{"compound": "monoclinic Ag₃In₂ScTe₆", "space_group": "No. 5", "method": "LDA", "electron effective mass [m0]": 0.18}
{"compound": "tetragonal Ga₄Sb₂SnTe", "space_group": "No. 121", "method": "r²SCAN", "electron effective mass [m0]": 0.02}